Simulation summary

At the rev-vdW-DF2 level, atomic I on tetragonal-phase MoSi<sub>2</sub>(112), Si termination, precovered by 2.4 (CH<sub>3</sub>)<sub>3</sub>CN groups per nm² (slab area 1.65 × 10⁻¹⁴ cm² per cell) shows a net Bader charge of the adsorbate of -0.44 e, an adsorption-induced work function change of 0.29 eV and an ω<sub>max</sub> of the adsorbate (harmonic) of 97 cm-1.